Simulation summary

crystal, space group, case, theory, result
Al₃AsSe₆, No. 157, Zr_{Al}, the study of a defect in HSE06 (with r²SCAN+rVV10's lattice and size correction), "HSE06 zirconium donor ionization energy 1.41 eV; HSE06 acceptor ionisation energy of the defect, measured from the top of the valence band 1.51 eV; HSE06 ionization energy of the deepest defect level, measured from the nearer band edge 1.27 eV"
AsSeF, P21/c, Zr on As's site, the study of a defect in HSE06 (with r²SCAN+rVV10's lattice and size correction), "HSE06 zirconium donor ionization energy 0.96 eV; HSE06 ionization energy of the deepest defect level, measured from the nearer band edge 0.96 eV"